{"formula": "Rb2Li2GeO4", "sg": "P-1", "xc": "r²SCAN", "K_0 [GPa]": 48}
{"formula": "tetragonal strontium tungsten oxide(001) surface", "xc": "r²SCAN", "ionization energy (IE) calculated with a semilocal XC functional [eV]": 7.60, "semi-local DFT electron affinity (EA) [eV]": 2.65}
{"formula": "o-CsCu5S3", "xc": "r²SCAN", "K_0 [GPa]": 41}
{"formula": "zinc selenite (ZnSeO3)", "sg": "Pnma", "xc": "HSE06", "calculated min. direct gap [eV]": 5.39}